Simulation summary

CsCl-type CoSi [Pm-3m], In substituting for Co, 12.5% In by LDA → N(E) within ~0.4 eV of E_F 0.750 states/eV per atom, maximum local spin moment 0.000 μB, spin polarization near E_F -1.93 %
IrCuZnGa [I-4m2] by PBEsol → θ_D^el 310.8 K
Ni3CuAl2(110) surface [P4/mmm], 4.1 Å slab by LDA → calculated bandgap 0.0 eV
ordered Ta0.6Nb0.4W [P2/m] by MACE-MPA-0 (machine-learned potential) → arithmetic mean of the Voigt and Reuss shear moduli 92.94 GPa, Hill Young's modulus E_H 251.9 GPa, Poisson's ratio ν_H in the Hill approximation 0.355, polycrystalline longitudinal sound velocity 5.072 km/s, polycrystalline transverse sound velocity 2.403 km/s, θ_D^el 313.0 K
Mg3La4Sc [P4/mmm], (110) surface, 8.2 Å film by HSE06 → N(E) within ~0.2 eV of E_F 0.867 states/eV per atom
ordered Ta0.25Nb0.75Co3 [Im-3m] by MS1 (remark: doubtful: it includes the strain energy of another functional's geometry) → ΔH_f -0.2 eV atom⁻¹
V2Al3 [P4_132] by MVS → N(E) within ~0.4 eV of E_F 0.743 states/eV per atom
YPtAuIn [F-43m], Li incorporated on the Au sublattice (Li_Au), 1 out of 8 by r²SCAN → N(E) within ~0.4 eV of E_F 0.441 states/eV per atom
Sr3Au2Ge2 [C2/m], (001) surface, 7.2 Å film by PET-OMAD-S (machine-learned potential) → surface energy per unit area 0.8 J/m^2
ScHfRuCo [F-43m] by MACE-MPA-0 (machine-learned potential) → arithmetic mean of the Voigt and Reuss shear moduli 76.07 GPa, Hill Young's modulus E_H 196.2 GPa, elastic modulus C11 276.7 GPa, elastic modulus C12 94.29 GPa, elastic modulus C44 67.37 GPa, Poisson's ratio ν_H in the Hill approximation 0.289
ordered InSe0.75S0.25 [P-3m1], neutral vacancy on the S sublattice (V_S), 48-atom host supercell by r²SCAN+D3(BJ) → mean radial shift ⟨Δr⟩ of the defect's first neighbours (negative if inward) -0.381 angstrom, max. displacement of host atoms 0.389 angstrom
PoGa2Se4 [I4/m] by revTPSS (remark: doubtful: it includes the strain energy of another functional's geometry) → ΔH_f -0.5 eV atom⁻¹
Na2Li2SrP2(11-20) surface [R-3m], 6.6 Å slab by HSE06 → calculated smallest valence-to-conduction band gap at the same k-point 1.261 eV
InAl2NP2(100) surface [Imm2], 5.6 Å slab by r²SCAN → ionization potential 5.6 eV
BaEuH2Cl2 [Imma] by B3PW91 → magnetic moment per atom 1.2 μ_B/atom
VMo [Fd-3m], neutral vacancy on the vanadium sublattice (v_V), 32-site supercell, μ_V at the V-rich limit by r²SCAN+D3(BJ) → ΔE_f 3.7 eV
ZrTi2C3(110) surface [I4/mmm], 8.9 Å slab by r²SCAN → mean nearest-neighbor separation 2.147 angstrom, vertical distance between the film's topmost and bottommost nuclei 6.862 angstrom, minimum nearest-neighbour distance 2.082 angstrom
Mg6NiO8 [Fm-3m], neutral Ni-on-Mg antisite defect (Ni_Mg), relative to the pure elements, supercell of 30 atoms by PBEsol → ΔE_f 4.3 eV
Ni5Cu [P-6m2], (11-20) surface, 3.7 Å film by r²SCAN → WF 4.3 eV
ZnN6 [C2], C incorporated on the N sublattice (C_N) (site 6 of 8), doped with 8.33% carbon by HISS (remark: doubtful) → calculated max. energy gap near E_F 3.369 eV
TiTaZnC(11-20) surface [R3m], 6.1 Å slab by SevenNet-0 (machine-learned potential) → surface energy per unit area 2.1 J/m^2
PtAlO4 [I4_1md], neutral vacancy on the Al sublattice (V_Al), 24-atom host supercell by LDA → N(E) within ~0.4 eV of E_F 0.609 states/eV per atom
CdZn5Te6 [P-4m2], Li incorporated on the Zn sublattice (Li_Zn) (site 3 of 3), 1 out of 10 by BLYP+D3 (remark: doubtful: it includes the strain energy of another functional's geometry) → energy of substitution -0.5 eV
HfNiGe [P63mc], (10-10) surface, 10.6 Å film by r²SCAN → WF 4.9 eV
WSi2C3 [I-4m2] by PBEsol → N(E) within ~0.2 eV of E_F 0.542 states/eV per atom
Ag2CuSnTe4(100) surface [I-42m], 12.2 Å slab by BEEF-vdW → WF 4.9 eV
Tl2ZnSiTe4(100) surface [I-42m], 12.5 Å slab by r²SCAN → ionization potential 5.6 eV
β-PbO2 [P42/mnm] by HSE12s → calculated energy of the lowest unoccupied state relative to the highest occupied state 0.119 eV
Pd5Ag2(110) surface [C2/c], 9.0 Å slab by HISS (remark: doubtful: it includes the strain energy of another functional's geometry) → surface energy per unit area 1.3 J/m^2
hexagonal perovskite Ba5Nb4O15 by rMS-RPBEl (remark: doubtful: it includes the strain energy of another functional's geometry) → ΔH_f -2.8 eV atom⁻¹
FePd3Cu(110) surface [Cmcm], 7.6 Å slab by r²SCAN → mean nearest-neighbor separation 2.544 angstrom, vertical distance between the film's topmost and bottommost nuclei 7.177 angstrom, minimum nearest-neighbour distance 2.510 angstrom
α-NbPt3(100) surface, 9.1 Å slab by r²SCAN+SOC → surface energy per unit area 2.0 J/m^2